compound  space group  system  method  remark  defect formation energy [eV]
Y2CuGeBi  P63/mmc  neutral yttrium monovacancy (VY), 30-atom host supercell, chemical potentials taken from the elemental phases  GGA-PBEsol  -  3.98
Zn3Ga2Ge3N8  P-4  neutral germanium monovacancy (VGe) (site 2 of 2), 32-atom host supercell, chemical potentials taken from the elemental phases  DFT-LDA  doubtful: it includes the strain energy of another functional's geometry  8.39
ScTiPd6  P4/mmm  neutral Pd vacancy (next to 8 Pd and 4 Ti), 32-atom cell, from the pure elements  AM05  doubtful: it includes the strain energy of another functional's geometry  2.33
KRuTeO6  P312  neutral interstitial ruthenium (Ru_i), 27-atom host supercell, chemical potentials taken from the elemental phases  SevenNet-0 (machine-learned potential)  not the ground state  -0.39
V3Ag2SbS6  P-62m  neutral Sb-on-Ag antisite, 36-atom cell, from the pure elements  DFT-LDA  doubtful: it includes the strain energy of another functional's geometry  -0.77
Ta7NbC4  P3m1  neutral interstitial niobium (Nb_i), 48-atom host supercell, chemical potentials taken from the elemental phases  HSE  doubtful: it includes the strain energy of another functional's geometry  8.25
L12 CrNi3  -  neutral nickel antisite on the chromium site (NiCr), Cr-rich limit, 32-atom supercell  HSE  doubtful: it includes the strain energy of another functional's geometry  -1.82
Cs2BiF6  P-3m1  neutral interstitial fluorine (F_i), 27-atom host supercell, chemical potentials taken from the elemental phases  MS0  doubtful: it includes the strain energy of another functional's geometry  -1.09
Ge7Si4C3  R3m  neutral Ge vacancy (site 2 of 7), 42-atom cell, from the pure elements  AM05  doubtful: it includes the strain energy of another functional's geometry  0.87
Ni9In2Sb  P4/mmm  neutral indium monovacancy (VIn), 48-atom host supercell, chemical potentials taken from the elemental phases  SevenNet-0 (machine-learned potential)  -  2.20
Ti3Al3Si2C4  P-3m1  neutral aluminum antisite on the titanium site (AlTi) (6-fold site), 48-atom host supercell, chemical potentials taken from the elemental phases  revTPSS  doubtful: it includes the strain energy of another functional's geometry  2.30
TiRu6Si5  C2/m  neutral Si vacancy (site 1 of 3), 36-atom cell, from the pure elements  PET-OMAD-S (machine-learned potential)  -  2.12
Ni2Mo3O8  P63mc  neutral molybdenum monovacancy (VMo), 26-atom host supercell, chemical potentials taken from the elemental phases  r²SCAN  -  4.60
NbWMo14  P4/mmm  neutral niobium antisite on the molybdenum site (NbMo) (site 2 of 5), 32-atom host supercell, chemical potentials taken from the elemental phases  r²SCAN  -  -0.44
Ge5Si7  P2  neutral lithium in an interstitial position (Li_i), Ge-rich limit, 48-atom supercell  MACE-MPA-0 (machine-learned potential)  -  0.04
W3Rh5  Amm2  neutral rhodium antisite on the tungsten site (RhW) (site 3 of 3), Rh-rich limit, 32-atom supercell  r²SCAN  -  -0.57
RuAgSn4  Fmmm  neutral Ag-on-Sn antisite (site 1 of 2), 24-atom cell, from the pure elements  HSE  doubtful: it includes the strain energy of another functional's geometry  0.94
MgZn3S2Se2  P3m1  neutral selenium antisite on the sulfur site (SeS) (site 2 of 4), 64-atom host supercell, chemical potentials taken from the elemental phases  r²SCAN  -  0.24
FeAlSi  I4mm  neutral iron monovacancy (VFe), 27-atom host supercell, chemical potentials taken from the elemental phases  DFT-LDA  doubtful: it includes the strain energy of another functional's geometry  2.19
Ga6Al2As7Sb  Pmm2  neutral gallium monovacancy (VGa) (site 3 of 3), 32-atom host supercell, chemical potentials taken from the elemental phases  GGA-PBEsol  -  2.80
NbNi7  P-6m2  neutral niobium antisite on the nickel site (NbNi) (site 3 of 3), Nb-rich limit, 24-atom supercell  r²SCAN  -  0.33
Al7As5Sb2  I-4m2  neutral oxygen in an interstitial position (O_i), 28-atom host supercell, chemical potentials taken from the elemental phases  PBEsol+D3  doubtful: it includes the strain energy of another functional's geometry  -2.24
La2Pt4GeSi3  P-4m2  neutral Pt-on-Si antisite (5-fold site), 30-atom cell, from the pure elements  GGA-PBEsol  -  1.45
PtNi3  Cmmm  neutral nickel antisite on the platinum site (NiPt), Ni-rich limit, 32-atom supercell  PET-OMat-S (machine-learned potential)  -  0.09
MgPt2Ga  P63/mmc  neutral platinum monovacancy (VPt), 32-atom host supercell, chemical potentials taken from the elemental phases  r²SCAN  -  1.29
CdHgZn2S4  P-42m  neutral mercury antisite on the zinc site (HgZn), 32-atom host supercell, chemical potentials taken from the elemental phases  WC  doubtful: it includes the strain energy of another functional's geometry  1.01
Ti2PdN  P63/mmc  neutral interstitial palladium (Pd_i), 32-atom host supercell, chemical potentials taken from the elemental phases  GGA-PBEsol  -  4.67
Hf3Ti2S2Se8  P3m1  neutral titanium monovacancy (VTi) (next to 6 Se), 45-atom host supercell, chemical potentials taken from the elemental phases  rVV10  -  4.56
Nb2RuPd5  Pbam  neutral ruthenium monovacancy (VRu), 32-atom host supercell, chemical potentials taken from the elemental phases  r2SCAN+D3(BJ)-ATM  -  2.53
RuCo2Al3  P4/mmm  neutral Co vacancy, 24-atom cell, from the pure elements  MACE-MPA-0 (machine-learned potential)  -  1.31
Au3Ag4Sn2  C2/m  neutral Sn-on-Ag antisite (next to 4 Ag, 4 Au and 4 Sn), 36-atom cell, from the pure elements  HSE  doubtful: it includes the strain energy of another functional's geometry  0.54
Ag2SnSb  P21/m  neutral Sn-on-Ag antisite (site 2 of 2), 32-atom cell, from the pure elements  PET-OMat-S (machine-learned potential)  -  0.17